Formula, Symmetry, Method, Result
C11H13NO4, P-1, r²SCAN+rVV10 shifted to the HSE06 gap, direct absorption onset at α = 1 μm⁻¹ 4.05 eV; computed offset of the absorption onset above the band gap 0.16 eV; direct absorption onset at α = 10 μm⁻¹ 4.15 eV; optical absorption coefficient for vertical transitions at a wavelength of 589 nm 0.00 per μm; ideal solar cell efficiency for a 0.5 μm thick absorber with direct absorption only 0.0 %
Mg5In6, C2/m, DFT-r2SCAN, shortest Mg–In bond length 3.06 angstrom
CaAgGa3, Cmcm, DFT-r2SCAN, real part of the dielectric constant at a wavelength of 633 nm -3.9; imaginary part of the dielectric constant at a wavelength of 633 nm 16
Fe2Pd3Cu, P4/mmm, DFT-r2SCAN, orbital-resolved DOS at EF for Fe 3d (eV⁻¹ per Fe atom) 1.00; orbital-resolved DOS at EF for Pd 4d (eV⁻¹ per Pd atom) 0.29; orbital-resolved DOS at EF for Cu 3d (eV⁻¹ per Cu atom) 0.21